First-principles data

| crystal | space group | case | functional | remark | result |
|---|---|---|---|---|---|
| CH<sub>3</sub>CH<sub>2</sub>OH* → CH<sub>3</sub>CHOH* + H* on Mo(110) already carrying 5.3 × 10¹⁴ Br adatoms/cm² | - | slab area 1.12 × 10⁻¹⁴ cm² per cell | harmonic transition-state theory on rev-vdW-DF2 | this method missed its lab check on clean surfaces' barriers; the barrier may be too high, as the path starts above the reactants' lowest state; the layer rearranges into a higher form than its reference, and a lower one may exist; any barrier to entering the layer is left out | base-10 logarithm of the reaction probability per incident gas molecule at 300 °C, if not blocked by the layer -5.1 |
| amorphous hydrogenated silicon-rich nitride (SiN:H) with 13 atomic percent hydrogen (simulation cell Si<sub>52</sub>N<sub>56</sub>H<sub>16</sub>) | - | reaction Si-Si + HF → Si-F + H-Si of one molecule with one Si-Si bond, cleaving one typical 2.33 Å bond, attacked Si center with 3 N and 1 Si ligands, leaving Si with 2 N and 2 Si, angles to the bond at the leaving atom 102°, 111° and 134° | transition-state theory on r²SCAN+rVV10 | not checked against measurements; the glass is a bond-switching model; other bonds change too; no tunnelling or back reaction | lg A at 25 °C (prefactor A in s⁻¹, incl. ZPVE contribution) 14.0; log10 rate coefficient (s⁻¹, molecule already at the bond, 400 °C) 0.1; common logarithm of the rate per bond in s⁻¹ at sorption equilibrium with 1 bar of gas at 400 °C -3.6; lg A at 400 °C (prefactor A in s⁻¹, incl. ZPVE contribution) 13.2; log10 rate coefficient (s⁻¹, molecule already at the bond, 900 °C) 5.4; common logarithm of the rate per bond in s⁻¹ at sorption equilibrium with 1 bar of gas at 900 °C 0.4 |
| Sc-doped wurtzite AlN with Sc on 16.7% of cation sites | - | (0001) film, +2% biaxial strain, one Al<sub>40</sub>Sc<sub>8</sub>N<sub>48</sub> SQS | r²SCAN+rVV10 | - | mean Z* of Al normal to the c axis 2.59 e; Z*<sub>33</sub>(Al), mean, with axis 3 along c 2.76 e; mean Z* of Sc normal to the c axis 2.94 e; Z*<sub>33</sub>(Sc), mean, with axis 3 along c 3.31 e; mean Z* of N normal to the c axis -2.65 e; Z*<sub>33</sub>(N), mean, with axis 3 along c -2.85 e |
| 2H-WSe2 (P63/mmc) with Ta on 12.5% of the W sites (2.0×10²¹ cm⁻³) | - | bulk layered crystal, periodic array of neutral dopants, at the undoped r2SCAN+rVV10 lattice, no spin-orbit coupling | LAK on r²SCAN+rVV10 geometries | not checked against measurements | total magnetization per dopant atom 0.25 μB; μ(Ta) 0.03 μB; magnetic moment on the ligands of Ta 0.01 μB |
| amorphous indium-zinc oxide (1:1 In:Zn) | - | O atom (neighbours Zn at 1.90 Å (which has 4 O), In at 2.10 Å (5 O), In at 2.12 Å (6 O); 2.37 Å from the defect) at interstitial H (charge -1; as H on metal; nearest metals In at 1.8 Å, In at 2.0 Å, In at 2.9 Å, In at 2.9 Å and In at 3.0 Å) | HSE06 on r²SCAN geometries | such values missed their lab check; a learned potential made the glass; usually not the lowest form at this charge | oxygen-17 quadrupolar coupling C_Q 5.56 MHz; η<sub>Q</sub> 0.29 |
| CoSi | P213 | F on Si's site | GGA-PBEsol | not checked against measurements; it's magnetic in only some functionals | relative formation energy of F (most stable site = 0) under extreme Co-rich conditions, at which a native defect forms at no energy cost 0.00 eV; relative formation energy of F (most stable site = 0) under extreme Si-rich conditions, at which a native defect forms at no energy cost 2.92 eV; ΔE<sub>f</sub> relative to the most stable F site (midpoint chemical potentials) 0.88 eV |
| gas-phase bond fission of In(SiCl<sub>3</sub>)Cl<sub>2</sub> yielding In(SiCl<sub>3</sub>)Cl + Cl | - | - | ωB97M-V//ωB97X-D3(BJ) | not checked against measurements | bond dissociation energy (BDE) at 0 K 3.83 eV |
| disilicon dinitride oxide | Cmc2<sub>1</sub>, No. 36 | substitutional Zn impurity at the Si site (Zn<sub>Si</sub>), net magnetization 2 μB (q = 0), 1 μB (q = -1), metastable geometry for q = -1 | HISS | this method missed its lab check | ε(-/0) − E<sub>v</sub> 1.75 eV; E<sub>c</sub> − ε(-/0) 5.68 eV |
| HCOOH adsorbed on NH<sub>2</sub>/NH<sub>3</sub>-terminated AlN(0001), 3 NH<sub>2</sub> and 1 NH<sub>3</sub> per 4 top Al atoms | - | intact molecule, surface coverage 1.00 nm^-2 | r²SCAN+rVV10 | the slab has an unscreened polarization field; at best metastable, as a reacted form is lower in r2SCAN+rVV10 | adsorbate net charge from Bader analysis -0.10 e; VL shift upon adsorption 0.34 eV |
| perovskite SrTiO<sub>3</sub>:Zr (1 Zr_Ti per 4 f.u.) | - | coherent epitaxial (001) film on SrRuO<sub>3</sub> substrate, space group P1, axes a<sub>pc</sub> ≤ b<sub>pc</sub> | LDA | not checked against measurements; functionals give different space groups; for one orientation of the dopants; omits the quantum motion that keeps real SrTiO3 non-polar; includes local shifts around the defects | average a-axis polar displacement of titanium atoms 0.001 angstrom; average b-axis polar displacement of titanium atoms 0.002 angstrom; average polar shift of Ti in the c direction 0.082 angstrom |
| α-quartz SiO<sub>2</sub>(0001) with a silanol number of 9.7 OH/nm² (all geminal) | - | etch step (*O)2SiF(OH) + HCl(g) → (*O)2SiClF + H2O(g) (HCl replacing OH), simulation box with 1.44 nm² in-plane area | transition-state theory on r²SCAN+rVV10 | this method missed its lab check on barriers | log10 of the elementary-step rate per free surface site in s⁻¹ from the gas at p = 1 Torr and T = 25 °C -13.6; log10 of the elementary-step rate per free surface site in s⁻¹ from the gas at p = 1 Torr and T = 250 °C -7.0; log10 of the elementary-step rate per free surface site in s⁻¹ from the gas at p = 1 Torr and T = 600 °C -3.4; log10 of the elementary-step rate constant in s⁻¹ from the adsorbed state at T = 25 °C -8.3; log10 of the elementary-step rate constant in s⁻¹ from the adsorbed state at T = 250 °C 0.2; log10 of the elementary-step rate constant in s⁻¹ from the adsorbed state at T = 600 °C 4.7 |
| zinc-blende gallium phosphide | F-43m, No. 216 | substitutional O impurity at the P site (O<sub>P</sub>), charge 0, spin 1/2, about C3v symmetry, nucleus: P with 4 Ga at 2.36 Å, 5.95 Å from the atom with the most spin, mean of 3 alike | r²SCAN on HSE06 geometries | the isotropic part lacks core polarization | ³¹P Fermi contact hyperfine constant 56.7 MHz; dipolar ³¹P hyperfine coupling T (A∥ = A<sub>iso</sub> + 2T) 5.28 MHz |
| Cu substituting for Co at the coincidence interface of Si-terminated CoSi2(111) with β-Si3N4(0001) | - | areal solute density 1/0.49 nm⁻², commensurate 4:1 surface cells, θ = 0°, ε(Si<sub>3</sub>N<sub>4</sub>) = -1.2%, -1.2% | GGA-PBEsol | not checked against measurements; an idealized interface, with no sites tried inside the Si3N4 | ΔE<sub>seg</sub> for the lowest-energy segregation site, bulk CoSi<sub>2</sub> substitutional reference (negative = attractive) -0.45 eV |
| gas-phase dissociative ionization e⁻ + GeH3(iBu) → GeH3 + iBu⁺ (rearranged) + 2 e⁻ | - | - | B2GP-PLYP-D3(BJ)//ωB97X-D3(BJ) | not checked against measurements | minimum energy thermochemically required for the reaction at 0 K 9.66 eV |
| amorphous InGaZnO<sub>4</sub> | - | O atom (bonded to 2 In, 1 Ga and 1 Zn; 2.90 Å from the defect) at an O vacancy holding two H (charge 0; as two H on metals; the missing O was bonded to 2 In and 1 Ga; nearest metals In at 2.0 Å, Ga at 2.0 Å, In at 2.9 Å, Ga at 3.6 Å and Ga at 3.9 Å) | HSE06 on r²SCAN geometries | such values missed their lab check; a learned potential made the glass; includes a lasting rearrangement of the glass | oxygen-17 quadrupolar coupling C_Q 3.40 MHz |
| gas-phase dissociative ionization e⁻ + SeH(tBu) → SeH + tBu⁺ + 2 e⁻ | - | - | PBE0-D3(BJ)//ωB97X-D3(BJ) | not checked against measurements | minimum energy thermochemically required for the reaction at 0 K 9.16 eV |
| an isolated pair of neutral K and Sc atoms | - | lowest electronic state found, head-on collision, by centre-of-mass energy | scalar-relativistic MP2 | not checked against measurements | r<sub>min</sub> at 1000 eV 0.4768 angstrom; r<sub>min</sub> at 3000 eV 0.3118 angstrom |
| reaction IrCp(CO)2(g) + 23/4 O2(g) → Ir(s) + 5 CO2(g) + 2 CO(g) + H2(g) + 3/2 H2O(g) | - | - | ωB97M(2) with measured sublimation enthalpies | the same calculation in ωB97M-V missed its lab check | reaction enthalpy ΔH at T = 298 K -23.56 eV |
| zinc-blende aluminum arsenide | F-43m, No. 216 | substitutional Ni impurity at the Al site (Ni<sub>Al</sub>) | r²SCAN | this charge state isn't settled | Ni–As nearest-neighbour bond length for charge 0 2.38 angstrom; off-center displacement of Ni (charge state 0) 0.05 angstrom |
| first intermediate in the aqueous cleavage of the Si-N bond of SiF3-N(SiH3)2 (a cluster model of silicon nitride) by HF2⁻ with NH4⁺ | - | 3 further explicit waters, etchant at 1 mol/L, its parts already together, associative path; at this point: adduct | ωB97M-V/SMD//B3LYP-D4 | - | Wiberg index of the scissile Si–N bond to the leaving group 0.76; IAO net charge q(Si) of the central atom 1.98 e; IAO-derived partial atomic charge on the N being displaced -1.33 e |
| *Mo(NH)Br<sub>2</sub> → *Mo(HBr)NBr on β-Mo<sub>2</sub>N(001) (Mo/N termination) | - | - | RPBE//rev-vdW-DF2 | this method puts whole depositions too far uphill | reaction energy E<sub>rxn</sub>, non-interacting separate adsorbates 1.54 eV |
| ionizing collision of an electron with a free GaBrI molecule producing GaBr + I⁺ + 2e | - | - | ωB97M-V//ωB97X-D3(BJ) | not checked against measurements | minimum energy thermochemically required for the reaction at 0 K 11.14 eV |
| Ru(0001) with adsorbed CFC(O)O | - | - | r²SCAN+rVV10//rev-vdW-DF2 | the same calculation in rev-vdW-DF2 missed its lab check | formation energy w.r.t. H<sub>2</sub>O(g) + CH<sub>4</sub>(g) + HF(g) + H<sub>2</sub>(g) 3.80 eV |
| gas-phase ion-pair formation e⁻ + BH2(iPr) → BH2⁻ + iPr⁺ + e⁻ | - | - | ωB97M-V//ωB97X-D3(BJ) | not checked against measurements; a ground state's spin is unsure | minimum energy thermochemically required for the reaction at 0 K 11.19 eV |
| HfO<sub>2</sub> with the monoclinic P21/c structure and dual cation substitution by Ca (3.12%) and Nb (6.25%) | - | fully relaxed Hf<sub>29</sub>Nb<sub>2</sub>CaO<sub>64</sub> supercell, one special quasi-random structure | LDA | not checked against measurements | average high-frequency dielectric constant ε<sub>∞</sub> 5.09 |
| ligand exchange between ZrF<sub>4</sub> and SiH<sub>3</sub>N(CH<sub>3</sub>)<sub>2</sub> to give Zr(N(CH<sub>3</sub>)<sub>2</sub>)F<sub>3</sub> and SiH<sub>3</sub>F in the gas phase | - | - | collision-limit rate theory on PBE0-D3(BJ)//ωB97X-D3(BJ) | not checked against measurements; no saddle was found, and the real rate may be far lower; a second search found a slower path, over a saddle | log10 of an upper limit on the rate constant (cm³ molecule⁻¹ s⁻¹) at 100 °C in the high-pressure limit -12.3; log10 of an upper limit on the rate constant (cm³ molecule⁻¹ s⁻¹) at 200 °C in the high-pressure limit -11.7; log10 of an upper limit on the rate constant (cm³ molecule⁻¹ s⁻¹) at 300 °C in the high-pressure limit -11.3; log10 of an upper limit on the rate constant (cm³ molecule⁻¹ s⁻¹) at 400 °C in the high-pressure limit -11.0 |
| the gas-phase reaction WO2I2 + H2 → WO2HI + HI | - | - | PBE0-D3(BJ) | not checked against measurements | enthalpy of activation at 298 K (one step, relative to separated reactants) 133.9 kJ/mol; S(TS) − ΣS(separated reactants) at 298 K and 1 bar, one step -112 J/(mol K) |
| water-induced Si–Ge bond scission in aqueous SiH(GeH<sub>3</sub>)(OH)-GeH<sub>3</sub> (a molecular model of SiGe) | - | pure water, 3 explicit water molecules added, direct reaction, no adduct formed | ωB97M-V/SMD//B3LYP-D4 | this method missed its lab check; ωB97M-V's barriers for Ge and SiGe are far above those from measured etch rates | gas-phase ΔE<sub>el</sub> part of the activation Gibbs energy at 25 °C 104.6 kJ/mol; continuum solvation component of the Gibbs free energy barrier at 25 °C -69.0 kJ/mol; ΔZPE term of the free-energy barrier ΔG‡ at 25 °C 2.7 kJ/mol; thermal enthalpy correction to ΔG‡ (excluding ZPE) at 25 °C -1.6 kJ/mol; −TΔS contribution to ΔG‡ at 25 °C 46.2 kJ/mol |
| the gas-phase reaction AsH2(nPr) → AsH3 + propene | - | - | PBE0-D3(BJ) | - | absolute value of the TS imaginary frequency 1082 cm-1; R<sub>TS</sub>(C-H) for bond breaking 1.348 angstrom; R<sub>TS</sub>(As-C) for bond breaking 2.667 angstrom; forming As-H bond length in the transition state 1.795 angstrom |
| adsorbate-free W (110) facet | - | Cl atom (bonded to Mo) of intact adsorbed MoO2Cl2, coverage 0.88 × 10¹⁴ cm⁻² | PBEsol ΔSCF on r²SCAN+rVV10 geometries | its lab check passed, but had no case like this; partly dissociated, with a bond stretched by over 18%; at best metastable, as a reacted form is lower | Cl 2p3/2 binding energy (referenced to the Fermi level, calibrated to one measured line) 197.90 eV |
| RhAl | Pm-3m | Cl migration by the interstitial mechanism, at the highest saddle for diffusion in three dimensions, Cl next to 4 Al and 2 Rh | r²SCAN | - | QTAIM atomic charge q(Cl) -1.09 e; QTAIM atomic basin volume of Cl 14.8 Å³ |
| B2 ruthenium aluminide | Pm-3m, No. 221 | substitutional Mo impurity at the Al site (Mo<sub>Al</sub>) | RPBE | not checked against measurements | relaxation volume ΔV<sub>rel</sub> 2.8 Å³; strain derivative of the formation energy under tensile biaxial strain in the (001) plane -36 meV/%; dE_f/dε (uniaxial stress ∥ [100], tensile ε > 0) -12 meV/% |